First-principles data

According to DFT-PBE, Ga5NAs4 (space group R3m, rhombohedral) has a density of 5.154 g/cm³, a mean distance to the nearest neighbour of 2.331 Å, a lattice constant a of 3.926 Å, a lattice constant c of 47.96 Å and a mean distance from the N site to its 4 nearest neighbours of 2.231 Å.

According to DFT (LDA), Nb4AsP3 (space group C2, monoclinic) (under biaxial strain of -3% in the (001) plane) has a lattice constant a of 4.576 Å, a lattice constant b of 10.97 Å, a lattice constant c of 4.779 Å, a density of 7.466 g/cm³, a mean distance to the nearest neighbour of 2.447 Å and a shortest distance from Nb to its first shell of neighbours of 2.435 Å.

According to DFT-PBE, HfTi2VO8 (space group Cm) (+3% biaxial strain in the (001) plane, other dimensions held) has a net moment of 0.08 μB per atom.

At the DFT-PBE level, 24R-SiC (space group R3m, rhombohedral) (+2.4% biaxial strain in (0001), no Poisson relaxation) shows a mean distance to the nearest neighbour of 1.909 Å, a shortest distance from Si to its first shell of neighbours of 1.907 Å and a longest distance from Si to its first shell of neighbours of 1.934 Å.

At the DFT-PBEsol level, Ta2GeTe (space group Imm2, orthorhombic) (under biaxial strain of -1.5% in the (010) plane) shows a volume of 18.7 Å³ per atom.

At the PW91 level, SrAl2SnO6 (space group R32, rhombohedral) shows a mean electron mass of 0.24 electron masses.

According to DFT-PBEsol, Zr3Mo2N5 (space group R-3m, rhombohedral) (at p = 6 GPa) has a lattice constant a of 3.147 Å, a lattice constant c of 37.63 Å, a density of 8.266 g/cm³, a mean distance to the nearest neighbour of 2.198 Å, a shortest distance from Mo to its first shell of neighbours of 2.177 Å and a longest distance from Mo to its first shell of neighbours of 2.180 Å.

According to EAM (force field), TiCu (space group P3m1, trigonal) has a bulk modulus of 101 GPa.